Calculated properties

When perovskite-type Mn$_4$C [Pm$\bar{3}$m] is calculated with SevenNet-l3i5 (machine-learned potential) (remark: without LO-TO splitting), the ω$_{max}$(Γ) is 676 cm⁻¹.
When BaSrIn$_4$O$_8$ [P$\bar{3}$1m] is calculated with SevenNet-l3i5 (machine-learned potential) (remark: without LO-TO splitting), the ω$_{max}$(Γ) is 723 cm⁻¹.
When Y$_4$HfPt$_5$ [P4/mmm] is calculated with MACE-MPA-0 (machine-learned potential) (remark: without LO-TO splitting), the ω$_{max}$(Γ) is 164 cm⁻¹.
We ran PET-OMat-S (machine-learned potential) on Y$_2$ScInN$_4$ [Pmm2] (remark: without LO-TO splitting) and found that its ω$_{max}$(Γ) is 538 cm⁻¹.
When ZrCo$_7$ [P$\bar{6}$m2] is calculated with EAM (force field) (remark: without LO-TO splitting), the ω$_{max}$(Γ) is 328 cm⁻¹.
We ran HSE06+D3(BJ) on C$_2$Cl$_4$N$_3$P [Cmcm] (at 2 GPa) (remark: without LO-TO splitting) and found that its ω$_{max}$(Γ) is 1601 cm⁻¹.
When Na$_2$ZnBr$_2$I$_2$ [P1] is calculated with PBEsol (remark: without LO-TO splitting), the ω$_{max}$(Γ) is 204 cm⁻¹.
We ran MACE-MPA-0 (machine-learned potential) on SrCaLa$_2$Ag$_2$Se$_6$ [Pm] (remark: without LO-TO splitting) and found that its ω$_{max}$(Γ) is 179 cm⁻¹.
When YInAl$_2$O$_6$ [Cm] is calculated with r2SCAN (remark: without LO-TO splitting), the ω$_{max}$(Γ) is 817 cm⁻¹.
We ran PBEsol on BaMg$_2$La [Fm$\bar{3}$m] (remark: without LO-TO splitting) and found that its ω$_{max}$(Γ) is 180 cm⁻¹.
We ran r2SCAN on ZrVCu$_2$Sn$_4$ [P4mm] (remark: without LO-TO splitting) and found that its ω$_{max}$(Γ) is 210 cm⁻¹.
When Sr2Au2PAs [P-6m2] is calculated with PBEsol (remark: without LO-TO splitting), the ω$_{max}$(Γ) is 199 cm⁻¹.
We ran PBEsol on MnAgGa$_2$Te$_4$ [I$\bar{4}$2m] (remark: without LO-TO splitting) and found that its ω$_{max}$(Γ) is 204 cm⁻¹.
When LiMgLa2Ir2Si4 [C222] is calculated with PET-OMat-S (machine-learned potential) (remark: without LO-TO splitting), the ω$_{max}$(Γ) is 459 cm⁻¹.
We ran PET-OMat-S (machine-learned potential) on RhCo$_3$N [Pm$\bar{3}$m] (remark: without LO-TO splitting) and found that its ω$_{max}$(Γ) is 545 cm⁻¹.
We ran PET-MAD-S 1.6 (machine-learned potential) on Li$_2$Ga$_2$Se$_3$S [Fmm2] (remark: without LO-TO splitting) and found that its ω$_{max}$(Γ) is 360 cm⁻¹.
When ScRhGeAl$_4$ [P4/mmm] is calculated with PET-OMat-S (machine-learned potential) (remark: without LO-TO splitting), the ω$_{max}$(Γ) is 352 cm⁻¹.
When Ir2Pt7 [P-31m] is calculated with PBEsol (remark: without LO-TO splitting), the ω$_{max}$(Γ) is 177 cm⁻¹.
When BaSrAg2Te2F2 [P4mm] is calculated with PET-MAD-S 1.6 (machine-learned potential) (remark: without LO-TO splitting), the ω$_{max}$(Γ) is 251 cm⁻¹.
When Ag$_5$Zn$_4$Al [P4/mmm] is calculated with PBEsol (remark: without LO-TO splitting), the ω$_{max}$(Γ) is 242 cm⁻¹.
We ran PET-OMat-S (machine-learned potential) on Hf$_2$Si$_5$C$_7$ [R3m] (remark: without LO-TO splitting) and found that its ω$_{max}$(Γ) is 885 cm⁻¹.
When LuAgOSe [P4/nmm] is calculated with SevenNet-l3i5 (machine-learned potential) (remark: without LO-TO splitting), the ω$_{max}$(Γ) is 497 cm⁻¹.
We ran PET-OMAD-S+D3(BJ) (machine-learned potential) on C$_7$H$_{10}$O$_5$ [P2$_1$] (at 1.5 GPa) (remark: without LO-TO splitting) and found that its ω$_{max}$(Γ) is 3080 cm⁻¹.
We ran MACE-MPA-0 (machine-learned potential) on Ba2In2O5 [C2/m] (remark: without LO-TO splitting) and found that its ω$_{max}$(Γ) is 520 cm⁻¹.